Simulation summary

amorphous InGaZnO4 with a low mass density of 5.53 g cm⁻³, Ga atom (bonded to 4 O; 3.67 Å from the defect) at an O vacancy holding one H (charge +1; as H on metal; the missing O was bonded to 3 In and 1 Zn; nearest metals In at 1.8 Å, In at 2.5 Å, In at 2.8 Å, In at 2.9 Å and Zn at 3.0 Å) by r2SCAN meta-GGA (remark: such values missed their lab check; a learned potential made the glass) => quadrupole coupling C_Q of ⁷¹Ga -14.2 MHz, field-gradient asymmetry η 0.74
amorphous-phase Ga2O3, Ga atom (with a share of the trapped electrons; neighbours O at 1.86, 1.90 and 1.98 Å; nearest metal Ga at 2.40 Å; 2.73 Å from the defect) at interstitial H (charge -1; as a hydroxyl; nearest metals Ga at 2.5 Å, Ga at 2.5 Å, Ga at 2.6 Å, Ga at 2.7 Å and Ga at 2.7 Å) by r2SCAN meta-GGA (remark: such values missed their lab check; a learned potential made the glass; metals trap two of the electrons, and in HSE06 such forms are almost never as stable as charge +1; includes a lasting rearrangement of the glass) => quadrupole coupling C_Q of ⁷¹Ga -31.6 MHz, field-gradient asymmetry η 0.69
a-In–Ga–Zn–O with cation ratio In:Ga:Zn = 1:3:2, Ga atom (bonded to 4 O at 1.83 to 1.89 Å), defect-free quenched configuration #4 by HSE06 on r2SCAN geometries (remark: such values missed their lab check; a learned potential made the glass) => quadrupole coupling C_Q of ⁷¹Ga 14.4 MHz
amorphous Ga-Zn-O with Ga:Zn = 5:1, Ga atom (bonded to 5 O; to 4 O without the defect; 2.51 Å from the defect) at interstitial H (charge -1; as a hydroxyl; nearest metals Ga at 2.3 Å, Zn at 2.4 Å, Ga at 2.5 Å, Ga at 2.6 Å and Ga at 2.7 Å) by LAK on r2SCAN geometries (remark: such values missed their lab check; a learned potential made the glass; metals trap two of the electrons, and in HSE06 such forms are almost never as stable as charge +1; includes a lasting rearrangement of the glass) => quadrupole coupling C_Q of ⁷¹Ga 15.6 MHz
a-In–Ga–Zn–O with cation ratio In:Ga:Zn = 2:1:1, Ga atom (bonded to 4 O; 2.59 Å from the defect) at interstitial H (charge -1; as a hydroxyl; nearest metals Ga at 2.4 Å, Zn at 2.6 Å, Ga at 2.6 Å, Ga at 2.6 Å and In at 2.9 Å) by HSE06 on r2SCAN geometries (remark: such values missed their lab check; a learned potential made the glass; the structure isn't a minimum in HSE06; metals trap two of the electrons, and in HSE06 such forms are almost never as stable as charge +1; includes a lasting rearrangement of the glass) => quadrupole coupling C_Q of ⁷¹Ga -7.9 MHz
amorphous In-Ga oxide (In:Ga = 2:1), Ga atom (bonded to 4 O; to 5 O without the defect; 2.51 Å from the defect) at an O vacancy holding one H (charge -1; as H on metal; the missing O was bonded to 3 In and 1 Ga; nearest metals In at 1.7 Å, Ga at 2.2 Å, In at 2.2 Å, Ga at 2.5 Å and Ga at 3.5 Å) by LAK on r2SCAN geometries (remark: such values missed their lab check; a learned potential made the glass; metals trap two of the electrons, and in HSE06 such forms are almost never as stable as charge +1) => quadrupole coupling C_Q of ⁷¹Ga -25.1 MHz
a-In–Ga–Zn–O with cation ratio In:Ga:Zn = 1:2:1, Ga atom (bonded to 4 O; to 5 O without the defect; 2.31 Å from the defect) at an O vacancy holding one H (charge +1; as H on metal; the missing O was bonded to 3 Ga; nearest metals Ga at 1.9 Å, Ga at 2.3 Å, Ga at 2.3 Å, Zn at 2.5 Å and Ga at 3.4 Å) by HSE06 on r2SCAN geometries (remark: such values missed their lab check; a learned potential made the glass) => quadrupole coupling C_Q of ⁷¹Ga -21.1 MHz
a-In–Ga–Zn–O with cation ratio In:Ga:Zn = 1:4:1, Ga atom (bonded to 4 O; 3.26 Å from the defect) at interstitial H (charge -1; as a hydroxyl; nearest metals Ga at 2.4 Å, Ga at 2.5 Å, Ga at 2.9 Å, In at 3.1 Å and Ga at 3.3 Å) by HSE06 on r2SCAN geometries (remark: such values missed their lab check; a learned potential made the glass; metals trap two of the electrons, and in HSE06 such forms are almost never as stable as charge +1) => quadrupole coupling C_Q of ⁷¹Ga -11.8 MHz
amorphous In-Ga-O with In:Ga = 1:5, Ga atom (bonded to 4 O; 3.18 Å from the defect) at an O vacancy (charge 0; the missing O was bonded to 3 Ga; nearest metals Ga at 1.5 Å, Ga at 1.8 Å, Ga at 2.1 Å, Ga at 3.2 Å and Ga at 3.5 Å) by HSE06 on r2SCAN geometries (remark: such values missed their lab check; a learned potential made the glass) => quadrupole coupling C_Q of ⁷¹Ga -21.3 MHz
amorphous In-Ga-Zn oxide (In:Ga:Zn = 5:1:3), Ga atom (bonded to 4 O; 2.92 Å from the defect) at an O vacancy holding two H (charge +2; as one H on metal and a hydroxyl; the missing O was bonded to 3 In and 1 Ga; nearest metals Ga at 1.8 Å, In at 2.3 Å, In at 2.3 Å, In at 2.3 Å and In at 3.5 Å) by LAK on r2SCAN geometries (remark: such values missed their lab check; a learned potential made the glass) => quadrupole coupling C_Q of ⁷¹Ga 7.7 MHz
a-In–Ga–Zn–O with cation ratio In:Ga:Zn = 4:2:3, Ga atom (bonded to 4 O; to 5 O without the defect; 3.45 Å from the defect) at interstitial H (charge -1; as a hydroxyl; nearest metals Ga at 2.4 Å, Zn at 2.6 Å, Zn at 2.8 Å, In at 2.9 Å and Ga at 3.0 Å) by r2SCAN meta-GGA (remark: such values missed their lab check; a learned potential made the glass; metals trap two of the electrons, and in HSE06 such forms are almost never as stable as charge +1) => quadrupole coupling C_Q of ⁷¹Ga -16.4 MHz, field-gradient asymmetry η 0.86
amorphous Ga-Zn-O with Ga:Zn = 2:1, Ga atom (with a share of the trapped electrons; neighbours O at 1.89, 1.98 and 2.07 Å; nearest metal Ga at 2.64 Å; 1.42 Å from the defect) at an O vacancy (charge 0; the missing O was bonded to 3 Ga; nearest metals Ga at 1.4 Å, Ga at 1.6 Å, Ga at 2.3 Å, Zn at 3.2 Å and Ga at 3.3 Å) by HSE06 on r2SCAN geometries (remark: such values missed their lab check; a learned potential made the glass; the sign means little, as η is near 1) => quadrupole coupling C_Q of ⁷¹Ga -30.9 MHz, field-gradient asymmetry η 0.99